Computed values

With DD-RSH-CAM, we obtain for Cd on Si's site in alpha-Si3N4 (P31c) (on the 6c site with 4 N neighbours at a mean 1.73 Å) (remark: this charge state isn't settled) a r_min(Cd–N), charge state q = -2 of 2.07 Å, an off-center displacement of Cd (charge state -2) of 0.07 Å, a r_min(Cd–N), charge state q = -4 of 2.06 Å and an off-center displacement of Cd (charge state -4) of 0.09 Å.